{"formula": "cubic yttrium sesquioxide", "sg": "Ia-3", "case": "hafnium at the yttrium position, charge 0, spin 1/2, on the Y site with 6 O at a mean 2.28 Å, about C1 symmetry, nucleus: Y with 6 O at 2.23 to 2.43 Å, with the most spin", "xc": "HSE06 hybrid DFT", "remark": "hardly checked against measurements for such a metal; the orbital term is left out, and may be large; the isotropic part lacks core polarization", "A_iso(⁸⁹Y) [MHz]": -36.2, "⁸⁹Y uniaxial hyperfine constant (A∥ − a_iso)/2 [MHz]": -3.50}
{"formula": "α-aluminum(III) oxide", "case": "complex of yttrium at the aluminum position and zirconium at the aluminum position, charge 0, spin 1/2, about C3 symmetry, nucleus: Y with 6 O at 2.08 to 2.28 Å, part of the defect, 2.86 Å from the atom with the most spin", "xc": "PBEsol on HSE06 geometries", "remark": "hardly checked against measurements for such a metal; the isotropic part lacks core polarization", "A_iso(⁸⁹Y) [MHz]": -11.3, "⁸⁹Y uniaxial hyperfine constant (A∥ − a_iso)/2 [MHz]": -1.29}